formula; space group; case; method; remark; result; experiment
Ag3CuI4; P-43m; +1.6% biaxial strain in the (110) plane; PBE+D3(BJ); doubtful: it includes the strain energy of another functional's geometry; strain energy Es 7.312 meV per atom; -
SnHgPb4Se6; P-3m1; -; SevenNet-l3i5 (machine-learned potential); -; formation energy -0.5 eV/atom; -
zinc-blende AlAs; F-43m; +6.75% shear strain between [110] and [001]; PBEsol; -; "average nearest-neighbor distance ⟨dNN⟩ 2.432 Å; shortest bond length from As to its first coordination sphere 2.432 Å; maximum distance from As to its first-shell neighbors 2.494 Å"; -
AgNi; Cmmm; -; PBE; -; cell volume per atom 15 Å^3/atom; -
MnPt2CoB2; Cm; -; PBEsol; -; "D(E) averaged from about 0.2 eV below to about 0.2 eV above EF 0.738 states/eV per atom; spin polarisation in the vicinity of the Fermi level -25.39 %"; -
RbCa4AsO3; P-6m2; +1.6% uniaxial strain along [0001], other dimensions held; PBE; -; "strain energy Es 0.724 meV per atom; uniaxial stress σ (positive in tension) 0.707 GPa"; -
VMoS4; P-6m2; +1% (0001) biaxial strain; rev-vdW-DF2; -; "a-axis length 3.196 Å; unit-cell parameter c 12.02 Å; density 4.296 g/cm3; average nearest-neighbor distance ⟨dNN⟩ 2.388 Å; shortest bond length from V to its first coordination sphere 2.361 Å; maximum distance from V to its first-shell neighbors 2.361 Å"; -
ordered Ge0.5Si4.5C; P3m1; +2.25% (0001) biaxial strain; PET-MAD-S 1.6 (machine-learned potential); -; "strain energy Es 10.28 meV per atom; average of the two in-plane principal stresses (tension taken as positive) 4.153 GPa"; -
MoNbTe3; P21/m; -; PET-MAD-S 1.6 (machine-learned potential); -; B0 59 GPa; -
Pd5PtMn2; P4/mmm; -0.8% (110) biaxial strain; PBEsol; -; cell volume per atom 14 Å^3/atom; -
Cu (copper); -; -; PBE; -; B0 152 GPa; bulk modulus = 131 GPa
β-Y2Si2O7; C2/m; +3% biaxial strain in the (001) plane; PBE; -; mh* (harmonic average over directions) 2.071 m0; -
YbNaS2; R-3m; -; r²SCAN; -; electron effective mass m* 0.51 m0; -
Pt3TiSi4; Pm; -; r²SCAN; doubtful: it includes the strain energy of another functional's geometry; formation energy -0.6 eV/atom; -
SnMgSb2; Ima2; -; MACE-MPA-0 (machine-learned potential); -; softest optical mode frequency at q = 0 (negative if unstable) -94.05 cm⁻¹; -
B20 cobalt monosilicide; -; -3% (001) biaxial strain; GFN1-xTB (tight binding); -; cell volume per atom 11 Å^3/atom; -
cubic perovskite BZO; -; +3% (001) biaxial strain, out-of-plane dimension fixed; PBE; -; "softest optical mode frequency at q = 0 (negative if unstable) -68.06 cm⁻¹; one-third of the trace of the high-frequency dielectric tensor 4.899"; unstrained BaZrO3 (Pm-3m): electronic permittivity = 4
EuRu2BP; Cmcm; -; PBE+U; -; "a-axis length 4.048 Å; lattice parameter b 10.98 Å; unit-cell parameter c 7.148 Å"; -
SnTi3; Fm-3m; -; PBEsol; -; cell volume per atom 17 Å^3/atom; -
delta-hafnium mononitride; -; -; PBE; without LO-TO splitting; top zone-centre optical mode 487 cm⁻¹; -
ordered Ge0.5Si0.5O2; Cmmm; +2% (001) biaxial strain; GW (G0W0@PBEsol); -; calculated direct gap Eg,dir 5.263 eV; -
Ta3W2Pt5; P4/mmm; -; WC; -; formation energy -0.5 eV/atom; -
ordered CdS0.5Se0.5; P3m1; uniaxial strain ε = +1% along [11-20]; GLLB-SC; -; calculated direct gap Eg,dir 1.694 eV; -
Tl3GeF7; P4/mbm; +0.8% (001) biaxial strain; PBEsol; -; cell volume per atom 17 Å^3/atom; -